Task: estimate the DFT-PBEsol result for VHf2NbC4 in C2/m (remark: without LO-TO splitting).
Answer: top zone-centre optical mode 721 cm-1

Q: What does vdW-DF-cx give for a Cl substitutional on O (ClO) (next to 1 Nb) in ZrNbO4F in P2221, No. 17 (1/16 substitution) (remark: doubtful)?
A: The computed maximum bandgap in the neighbourhood of the Fermi energy is 2.553 eV.